Calculated properties

Calculations on CdHg6SeTeS5 (space group Cm) with hybrid DFT (HSE06) yield a volume of 28 Å³ per atom.